First-principles data

clean Mo(110) surface, surface Mo atom (bonded to 10 Mo, and to I of the adsorbate; level with the adsorbate-free surface's top heavy atom; one of 2 alike) beside intact adsorbed HI, adsorption density 0.89 nm⁻² | RPBE ΔSCF on r²SCAN+rVV10 geometries (remark: its lab check passed, but had no case like this; at best metastable, as a reacted form is lower) | Mo 3d5/2 core-level binding energy (CLBE, Fermi-level reference, aligned to one measured peak) 227.69 eV | Mo 3d5/2 relative binding energy (substrate line set to zero) -0.21 eV